With PBEsol ΔSCF on r2SCAN geometries, we obtain for a Ge–B defect pair (GeSi–BC) in 4H-SiC (#186) (4H polytype, charge -1, on the C site with 4 Si at 1.89 Å and the Si site with 4 C at 1.89 to 1.90 Å, atom: B with 3 Si at 1.90 Å and 1 Ge at 1.95 Å, part of the defect) (remark: such values missed their lab check, which had only other elements) a B 1s binding energy minus that of boron substituting for silicon in charge state -1 of -3.50 eV.

With PBEsol ΔSCF on r2SCAN geometries, we obtain for a Be–B defect pair (Be_{i}–B_{Ga}) in wurtzite GaN (charge 0, atom: B with 3 N at 1.44 to 1.52 Å and 1 Be at 2.00 Å, part of the defect) (remark: such values missed their lab check, which had only other elements; less sure, as charge may have moved towards the hole) a B 1s binding energy minus that of boron substituting for gallium in charge state 0 of -1.14 eV.

Calculations on a Sb–B defect pair (SbSi–BSi) in zinc-blende SiGe (an ordered alloy, charge 0, atom: B with 4 Ge at 2.12 to 2.14 Å, part of the defect) with HSE06 ΔSCF on r2SCAN geometries (remark: such values missed their lab check, which had only other elements; one k-point can split like atoms by about 0.3 eV) yield a B 1s binding energy minus that of boron substituting for germanium in charge state -1 of 0.70 eV.

With r2SCAN ΔSCF, we obtain for Be on B's site next to N on B's site in h-BN (P63/mmc) (at the measured lattice, charge +1, atom: B with 3 N at 1.42 to 1.51 Å, 2.5 Å from the defect) (remark: such values missed their lab check, which had only other elements) a ΔBE(B 1s) vs. defect-free bulk of 1.85 eV, an initial-state component of the boron 1s XPS chemical shift, referenced to the defect-free host of 1.94 eV and a screening contribution to the B 1s binding-energy shift with respect to the pristine crystal of -0.09 eV.

With r2SCAN ΔSCF, we obtain for B on Si's site next to a vacancy of O in HfSiO4 (I41/amd) (charge +1, atom: B with 3 O at 1.38 to 1.39 Å, part of the defect) (remark: such values missed their lab check, which had only other elements) a B 1s binding energy minus that of boron substituting for silicon in charge state -1 of 0.63 eV, a B 1s initial-state CLS vs. B_Si (q = -1) of 0.45 eV and a final-state contribution to the B 1s core-level shift relative to B on the Si site in charge state -1 of 0.18 eV.

With r2SCAN ΔSCF on r2SCAN+rVV10 geometries, we obtain for a B atom (in B2H6; bonded to 3 H, and to O of the surface) of reacted B2H6 (rearranged) on fluorinated wurtzite-phase ZnO(10-10) carrying 11.9 F/nm² (surface coverage 0.75 nm⁻²) (remark: not checked against measurements; the surface is metastable, as it has a lower form; other products may be lower) a BE(B 1s) − BE(B 1s, B bonded to 4 H and B in B2H6 gas) of -0.14 eV, a B 1s chemical shift in the initial-state approximation, referenced to boron bonded to 4 H and one B in the free B2H6 molecule of 1.82 eV and a final-state contribution to the B 1s core-level shift relative to B bonded to 4 H and B in gas-phase B2H6 of -1.96 eV.

With r2SCAN ΔSCF, we obtain for a Sc–B defect pair (ScMg–BMg) in B1 MgO (charge +2, atom: B with 3 O at 1.40 to 1.41 Å and 3 Mg at 2.43 to 2.44 Å, part of the defect) (remark: such values missed their lab check, which had only other elements) a B 1s binding energy minus that of boron substituting for magnesium in charge state +1 of 0.27 eV, a B 1s initial-state CLS vs. B_Mg (q = +1) of 0.25 eV and a final-state contribution to the B 1s core-level shift relative to B on the Mg site in charge state +1 of 0.02 eV.

With PBEsol ΔSCF on r2SCAN+rVV10 geometries, we obtain for a B atom (bonded to 3 H, and to Si and 2 Ni of the surface) of intact adsorbed BH3 on clean NiSi(010) (Pnma setting, b the shortest axis) (surface coverage 0.89 nm⁻²) (remark: not checked against measurements; the thin slab distorts; the surface is metastable, as it has a lower form) a work-function-corrected B 1s binding energy shift vs. B with 3 bonded H neighbours in BH3 vapour (Φ of the adsorbate-free surface added) of -4.52 eV.